PBE run on HfZrTi2Si3Ge [Pm] finished: heat of formation = -0.76 eV atom⁻¹
PBEsol run on Y3ErNi4Sb4 [P-43m] finished: heat of formation = -0.93 eV atom⁻¹
MACE-MPA-0 (machine-learned potential) run on Pb5S2Se3 [I4/mmm] finished: heat of formation = -0.56 eV atom⁻¹
WC run on ferroelectric LiNbO3 (remark: doubtful: it includes the strain energy of another functional's geometry) finished: heat of formation = -2.65 eV atom⁻¹ [experiment: formation enthalpy = -1338 kJ/mol]
PBEsol run on ordered PbTe0.25S0.75 [Pm-3m] finished: heat of formation = -0.43 eV atom⁻¹
rev-vdW-DF2 run on Bi2Sb2SeTe5 [Pm], two-dimensional (2D) nanosheet, 1-layer finished: heat of formation = -0.13 eV atom⁻¹
r2SCAN+SOC run on ThReB4 [Cmmm] (remark: doubtful: it includes the strain energy of another functional's geometry) finished: heat of formation = -0.58 eV atom⁻¹
r2SCAN+rVV10 run on Ni2Cu3Ag [Amm2] (remark: doubtful: it includes the strain energy of another functional's geometry) finished: heat of formation = 0.13 eV atom⁻¹
SevenNet-l3i5 (machine-learned potential) run on MgZnAl4O8 [F-43m] finished: heat of formation = -2.81 eV atom⁻¹
LDA run on TiSnSe4 [P2/m] (remark: doubtful: it includes the strain energy of another functional's geometry) finished: heat of formation = -0.72 eV atom⁻¹
PET-OMat-S (machine-learned potential) run on In2Ga4As5N [Cm] finished: heat of formation = -0.16 eV atom⁻¹
PBE run on Sr2HfZrO6 [R3m] finished: heat of formation = -3.33 eV atom⁻¹
PBEsol run on ZrCuSi2 [P4/nmm] finished: heat of formation = -0.61 eV atom⁻¹
SevenNet-0 (machine-learned potential) run on InSbTe3 [C2/m] (remark: doubtful: it includes the strain energy of another functional's geometry) finished: heat of formation = -0.23 eV atom⁻¹
r2SCAN run on CuAgO [Cmme] finished: heat of formation = -0.36 eV atom⁻¹
RPBE run on PdNiSi2 [Pmn21] (remark: doubtful: it includes the strain energy of another functional's geometry) finished: heat of formation = -0.42 eV atom⁻¹